Simulation summary

| crystal | space group | system | theory | remark | result |
|---|---|---|---|---|---|
| hexagonal HfPtAl | P-62m, hexagonal | r2SCAN-optimized geometry | HSE06 | - | G/A (ballistic) across (0001) 0.665 ×10¹⁵ S/m²; G/A (ballistic) across (10-10) 0.319 ×10¹⁵ S/m²; G/A (ballistic) across (11-20) 0.311 ×10¹⁵ S/m²; G/A (ballistic) across (10-11) 0.599 ×10¹⁵ S/m² |
| tetragonal ZrCo$_{2}$Si$_{2}$ | I4/mmm, tetragonal | - | RPBE | not checked against measurements | G/A (ballistic) across (001) 0.748 ×10¹⁵ S/m²; G/A (ballistic) across (100) 0.501 ×10¹⁵ S/m²; G/A (ballistic) across (110) 0.488 ×10¹⁵ S/m²; G/A (ballistic) across (101) 0.543 ×10¹⁵ S/m²; G/A (ballistic) across (111) 0.515 ×10¹⁵ S/m²; mean ballistic G/A, averaged over all planes 0.594 ×10¹⁵ S/m² |
| orthorhombic WTe$_{2}$ | Pmn2$_{1}$, orthorhombic | relaxed using the r2SCAN functional, a the shortest axis and c the longest | r²SCAN + spin-orbit coupling | without dispersion, so weakly bound layers or chains may lie too far apart; its Fermi surface is small, so slight doping could change this greatly | G/A (ballistic) across (111) 0.0278 ×10¹⁵ S/m² |
| A15 Nb$_{3}$In | - | r2SCAN-optimized geometry | LAK | the lattice has imaginary phonons at 295 K in one or more functionals | G/A (ballistic) across (001) 0.813 ×10¹⁵ S/m²; G/A (ballistic) across (110) 0.852 ×10¹⁵ S/m²; G/A (ballistic) across (111) 0.864 ×10¹⁵ S/m² |
| ZrAs | Fm-3m | r2SCAN structure | PBEsol | the lattice has imaginary phonons at 295 K in one or more functionals | G/A (ballistic) across (001) 0.635 ×10¹⁵ S/m²; G/A (ballistic) across (110) 0.727 ×10¹⁵ S/m²; G/A (ballistic) across (111) 0.773 ×10¹⁵ S/m² |
| orthorhombic La$_{4}$C$_{2}$Cl$_{5}$ | Immm, orthorhombic | relaxed using the r2SCAN functional, a the shortest axis and c the longest | r2SCAN | without dispersion, so weakly bound layers or chains may lie too far apart | G/A (ballistic) across (111) 0.187 ×10¹⁵ S/m² |
| hexagonal HfMoP | P-62m, hexagonal | r2SCAN-optimized geometry | LAK | - | G/A (ballistic) across (0001) 0.384 ×10¹⁵ S/m²; G/A (ballistic) across (10-10) 0.221 ×10¹⁵ S/m²; G/A (ballistic) across (11-20) 0.221 ×10¹⁵ S/m²; G/A (ballistic) across (10-11) 0.351 ×10¹⁵ S/m² |
| delafossite CoPtO$_{2}$ | - | r2SCAN-optimized geometry | r²SCAN + spin-orbit coupling | - | G/A (ballistic) across (0001) 0.00829 ×10¹⁵ S/m²; G/A (ballistic) across (10-10) 0.402 ×10¹⁵ S/m²; G/A (ballistic) across (11-20) 0.440 ×10¹⁵ S/m²; G/A (ballistic) across (10-11) 0.399 ×10¹⁵ S/m² |
| Sc3PbB | Pm-3m | r2SCAN structure | HSE06 | - | G/A (ballistic) across (001) 0.0790 ×10¹⁵ S/m²; G/A (ballistic) across (110) 0.0772 ×10¹⁵ S/m²; G/A (ballistic) across (111) 0.0796 ×10¹⁵ S/m² |
| orthorhombic TiRuGe | Ima2, orthorhombic | r²SCAN geometry, c < a < b setting | LAK | - | G/A (ballistic) across (111) 0.186 ×10¹⁵ S/m² |
| TiSi2-type TiGe$_{2}$ | - | lattice parameters ordered a < b < c | PBEsol | not checked against measurements | G/A (ballistic) across (111) 0.553 ×10¹⁵ S/m²; mean ballistic G/A, averaged over all planes 0.540 ×10¹⁵ S/m² |
| tetragonal MgHg$_{2}$ | I4/mmm, tetragonal | r2SCAN-optimized geometry | PBEsol | - | G/A (ballistic) across (001) 0.489 ×10¹⁵ S/m²; G/A (ballistic) across (100) 0.601 ×10¹⁵ S/m²; G/A (ballistic) across (110) 0.616 ×10¹⁵ S/m²; G/A (ballistic) across (101) 0.595 ×10¹⁵ S/m²; G/A (ballistic) across (111) 0.615 ×10¹⁵ S/m² |